* AlF adsorbed on Al/Rh-terminated RhAl(110): rev-vdW-DF2 (remark: this method missed its lab check) adsorption energy E_ads (negative = bound) -2.89 eV, formation energy referenced to solid Al and gas-phase HF and H2 -2.84 eV
* SiH(NMe2)3 adsorbed on hydroxylated α-Al2O3(0001), with 15.3 bridging OH per nm², molecular adsorption, coverage 0.73 nm⁻²: ωB97M-V//r2SCAN+rVV10 (remark: not checked against measurements) adsorption energy (negative if bound) -0.90 eV
* C2H2_ads on ruthenium (10-15): r2SCAN+rVV10//rev-vdW-DF2 (remark: the same calculation in rev-vdW-DF2 missed its lab check) adsorption energy E_ads (negative = bound) -3.65 eV, formation energy w.r.t. CH4(g) + H2(g) 1.26 eV
* HF adsorbed on fluorinated anatase TiO2(001), with 4.7 terminal F per nm², coverage 0.78 per nm², intact: ωB97M-V//r2SCAN+rVV10 (remark: not checked against measurements; the real surface's reconstruction is left out) adsorption energy (negative if bound) -0.54 eV
* AlMe2Cl adsorbed on α-cristobalite SiO2(101) with 4.9 Cl per nm², molecular adsorption, coverage 0.61 nm⁻²: HSE06-D3//r2SCAN+rVV10 (remark: not checked against measurements; counts from the monomer, though the vapour can be largely dimers; at best metastable, as a reacted form is lower in r2SCAN+rVV10) adsorption energy (negative if bound) -0.56 eV
* HCl adsorbed on Si-terminated tetragonal MoSi2(112) precovered with 3.2 CH per nm², supercell area of 1.24 nm²: rev-vdW-DF2 (remark: this method missed its lab check on clean surfaces) adsorption energy E_ads (negative = bound) -0.29 eV, change in adsorption energy relative to the clean surface (positive = weaker binding) -0.02 eV
* NHNH_ads on iridium (111): optB88-vdW//rev-vdW-DF2 (remark: the same calculation in rev-vdW-DF2 missed its lab check) adsorption energy E_ads (negative = bound) -2.06 eV, formation energy w.r.t. NH3(g) + H2(g) 1.11 eV
* SiCl4 adsorbed on aminated monoclinic HfO2(001), with 3.8 bridging NH2 and 3.8 bridging OH per nm², molecular adsorption, coverage 0.95 nm⁻²: RPA+rSE@PBEsol//r2SCAN+rVV10 (remark: not checked against measurements; the surface is metastable, as it has a lower form) adsorption energy (negative if bound) -1.35 eV
* BHCl2_ads on tungsten (110): optB88-vdW//rev-vdW-DF2 (remark: the same calculation in rev-vdW-DF2 missed its lab check) adsorption energy E_ads (negative = bound) -2.34 eV, formation energy w.r.t. HCl(g) + BH3(g) + H2(g) -4.12 eV
* CF4 adsorbed on a bare MgO(100) slab, molecular adsorption, coverage 0.71 nm⁻²: ωB97M-V//r2SCAN+rVV10 (remark: not checked against measurements) adsorption energy (negative if bound) -0.26 eV
* MoF6 adsorbed on a free monolayer of MoS2, coverage 0.72 per nm², intact: r2SCAN+rVV10 (remark: not checked against measurements; the gap nearly closes, so it's sensitive to the cell and method) adsorption energy (negative if bound) -0.32 eV
* TaF5 on the bare p(2×2)-reconstructed Si(100) surface with buckled dimers, molecular adsorption, coverage 0.85 nm⁻²: r2SCAN+rVV10 (remark: this method missed its lab check; partly dissociated, with a bond stretched by over 18%; counts from the monomer, though the vapour can be largely dimers) adsorption energy (negative if bound) -1.80 eV
* SiH2Cl2 on Ge(100)-(2×1) with each dimer atom capped by a single H, molecular adsorption, coverage 0.78 nm⁻²: r2SCAN+rVV10 (remark: not checked against measurements) adsorption energy (negative if bound) -0.31 eV
* O3 on unpassivated hexagonal La2O3(0001), molecular adsorption, coverage 0.83 nm⁻²: rev-vdW-DF2//r2SCAN+rVV10 adsorption energy (negative if bound) -0.92 eV
* EtOH adsorbed on hydroxylated wurtzite ZnO(0001), with 5.6 bridging OH per nm², molecular adsorption, coverage 0.92 nm⁻²: ωB97M-V//r2SCAN+rVV10 (remark: not checked against measurements; the slab has an unscreened polarization field; at best metastable, as a reacted form is lower in r2SCAN+rVV10; a bond of the surface opens) adsorption energy (negative if bound) -1.11 eV
* NiCp2 adsorbed on Ni/Si-terminated NiSi(111) precovered with 1.9 (Cp) per nm², supercell area of 1.54 nm²: optB88-vdW//rev-vdW-DF2 (remark: the same calculation in rev-vdW-DF2 missed its lab check on clean surfaces) adsorption energy E_ads (negative = bound) -1.65 eV, change in adsorption energy relative to the clean surface (positive = weaker binding) 0.25 eV
* Ga(NMe2)3 adsorbed on bare β-Ga2O3(010), molecular adsorption, coverage 0.73 nm⁻²: HSE06-D3//r2SCAN+rVV10 (remark: not checked against measurements; counts from the monomer, though the vapour can be largely dimers; the surface is metastable, as it has a lower form; at best metastable, as a reacted form is lower in r2SCAN+rVV10) adsorption energy (negative if bound) -5.04 eV
* MeNH2 adsorbed on bare cubic TaN(100), distorted, coverage 0.65 per nm², intact: rev-vdW-DF2 (remark: the same calculation in r2SCAN+rVV10 missed its lab check; the thin slab distorts; the surface is metastable, as it has a lower form) adsorption energy (negative if bound) -1.47 eV
* MoO3_ads on molybdenum (110): rev-vdW-DF2 (remark: this method missed its lab check; some starts fell apart, so it may be short-lived) adsorption energy E_ads (negative = bound) -6.17 eV, formation energy referenced to solid Mo and gas-phase H2O and H2 -3.11 eV
* HCl on beta-Si3N4 (0001) having 6.0 NH2/nm² plus 6.0 NH/nm², molecular adsorption, coverage 0.67 nm⁻²: RPA+rSE@PBEsol//r2SCAN+rVV10 (remark: not checked against measurements; at best metastable, as a reacted form is lower in r2SCAN+rVV10) adsorption energy (negative if bound) -0.13 eV
* TiI4 adsorbed on hydroxylated monoclinic ZrO2(-111), with 4.5 bridging OH per nm², coverage 0.75 per nm², intact: rev-vdW-DF2//r2SCAN+rVV10 (remark: not checked against measurements; a bond of the surface opens) adsorption energy (negative if bound) -2.13 eV
* RuO4 adsorbed on the chlorine-terminated Si0.5Ge0.5(100) surface with a (2×1) dimer reconstruction and a single Cl on each dimer atom, molecular adsorption, coverage 0.82 nm⁻²: rev-vdW-DF2//r2SCAN+rVV10 (remark: not checked against measurements; one random arrangement of the alloy; at best metastable, as a reacted form is lower in r2SCAN+rVV10; a bond of the surface opens) adsorption energy (negative if bound) -1.64 eV
* SiH2Cl2 at the H-terminated 4H-SiC(0001) surface, one H atom per topmost Si, molecular adsorption, coverage 1.02 nm⁻²: r2SCAN+rVV10 (remark: not checked against measurements) adsorption energy (negative if bound) -0.24 eV
* Ru(EtCp)2 adsorbed on bare rutile SnO2(110), molecular adsorption, coverage 0.78 nm⁻²: rev-vdW-DF2//r2SCAN+rVV10 (remark: not checked against measurements; depends on the slab's thickness) adsorption energy (negative if bound) -1.43 eV